DFT results

According to r2SCAN+rVV10, rhombohedral RhSiS3 (space group R-3, rhombohedral) has a total magnetic moment per atom of 0.00 μ_B/atom.